Simulation summary

Within HSE06, Si substituting for C (next to 3 Ti and 3 V) in Ti5V3C2N2 in Cm (1 in 4) is found to have an electronic DOS in a window of about ±0.4 eV centered on the Fermi energy of 0.415 states/eV per atom.

TaRuP in Pnma was studied in r²SCAN, where its electronic DOS in a window of about ±0.4 eV centered on the Fermi energy equals 0.299 states/eV per atom.

Within r²SCAN, Zn substituting for Al (next to 8 Al and 4 Rh) in hexagonal Al5Rh2 in No. 194 (1 in 20) is found to have an electronic DOS in a window of about ±0.4 eV centered on the Fermi energy of 0.230 states/eV per atom.

Within HSE06, BaAu3Si in R3 is found to have an electronic DOS in a window of about ±0.4 eV centered on the Fermi energy of 0.301 states/eV per atom.

Hf substituting for Cu in hexagonal SnCu3 in No. 194 (1 in 18) was studied in r2SCAN+SOC, where its electronic DOS in a window of about ±0.4 eV centered on the Fermi energy equals 0.275 states/eV per atom.

Within r2SCAN+SOC, orthorhombic ordered V3W0.5Mo0.5 in No. 38 is found to have an electronic DOS in a window of about ±0.4 eV centered on the Fermi energy of 1.235 states/eV per atom.

Within HSE06, V8AlGe2 in C2/m is found to have an electronic DOS in a window of about ±0.4 eV centered on the Fermi energy of 0.466 states/eV per atom.

Cd substituting for Pd (site 4 of 4) in triclinic Pd7Sc3 in No. 2 (1 in 21) was studied in r²SCAN, where its electronic DOS in a window of about ±0.4 eV centered on the Fermi energy equals 0.300 states/eV per atom.

Within SCAN+rVV10, Sc4AlInSi4 in P4/m is found to have an electronic DOS in a window of about ±0.4 eV centered on the Fermi energy of 0.358 states/eV per atom.

A neutral Ba vacancy (12-fold site) in tetragonal MgSrBa2 in No. 99 (32-atom cell) was studied in r2SCAN+D3(BJ), where its electronic DOS in a window of about ±0.4 eV centered on the Fermi energy equals 1.280 states/eV per atom.

Within BEEF-vdW, Sc substituting for Y in MgYCu2 in Fm-3m (1 in 8) is found to have an electronic DOS in a window of about ±0.4 eV centered on the Fermi energy of 0.668 states/eV per atom.

TiAl2 in P63/mmc was studied in r²SCAN, where its electronic DOS in a window of about ±0.4 eV centered on the Fermi energy equals 0.436 states/eV per atom.

Y5InSe4 in I4/m was studied in LDA, where its electronic DOS in a window of about ±0.4 eV centered on the Fermi energy equals 0.373 states/eV per atom.

Within MS-B86bl, neutral Ge on the Ti site in tetragonal Ni6TiGe in No. 123 (32-atom cell) is found to have an electronic DOS in a window of about ±0.4 eV centered on the Fermi energy of 0.650 states/eV per atom.

Within HSE06, O substituting for N (site 1 of 5) in trigonal Al3Ga3N5Sb in No. 156 (20% O) is found to have an electronic DOS in a window of about ±0.4 eV centered on the Fermi energy of 0.069 states/eV per atom.

Ni substituting for Rh (site 1 of 2) in Rh2CoAl4 in P4/mmm (1 in 8) was studied in HSE06, where its electronic DOS in a window of about ±0.4 eV centered on the Fermi energy equals 0.271 states/eV per atom, its DOS spin polarization near E_F equals 28.16 %, its net spin magnetization integrated over the cell equals 3.607 Bohr magnetons and its highest spin magnetic moment among all atomic sites equals 1.410 Bohr magnetons.

Within r²SCAN, monoclinic VHfTa8B12 in No. 12 is found to have an electronic DOS in a window of about ±0.4 eV centered on the Fermi energy of 0.248 states/eV per atom and a ΔH_mix relative to Ta4VB6 (Cmmm) and Ta4HfB6 (Cmmm) of 7.340 meV per atom.

Within HSE06, hexagonal Ni3Mn2Si in No. 194 is found to have an electronic DOS in a window of about ±0.4 eV centered on the Fermi energy of 0.321 states/eV per atom, a DOS spin polarization near E_F of 4.16 % and a highest spin magnetic moment among all atomic sites of 4.234 Bohr magnetons.

Within BEEF-vdW, monoclinic Au3Ni in No. 12 is found to have an electronic DOS in a window of about ±0.4 eV centered on the Fermi energy of 0.713 states/eV per atom.

Within r2SCAN+SOC, Au substituting for Ag (next to 8 Ag, 1 Pd and 3 Pt) in monoclinic Ag6Pd2Pt in No. 12 (16.7% Au) is found to have an electronic DOS in a window of about ±0.4 eV centered on the Fermi energy of 0.314 states/eV per atom.

Within LDA, a neutral Ag self-interstitial in tetragonal AgAu9Mg2 in No. 123 (48-atom cell) is found to have an electronic DOS in a window of about ±0.4 eV centered on the Fermi energy of 0.287 states/eV per atom.

Within GAM, Ga substituting for Zn in rhombohedral Zn2Ir3 in No. 166 (1 in 14) is found to have an electronic DOS in a window of about ±0.4 eV centered on the Fermi energy of 0.749 states/eV per atom.

Cu substituting for Au in tetragonal Au2Nb3 in No. 139 (1 in 10) was studied in r2SCAN-L, where its electronic DOS in a window of about ±0.4 eV centered on the Fermi energy equals 0.654 states/eV per atom.

Within HSE06, a neutral Sc vacancy in tetragonal NiIr2ScB in No. 123 (30-atom cell) (remark: doubtful: the average over energy may be far from the value at the Fermi level itself, and can even change the other way) is found to have an electronic DOS in a window of about ±0.4 eV centered on the Fermi energy of 0.456 states/eV per atom.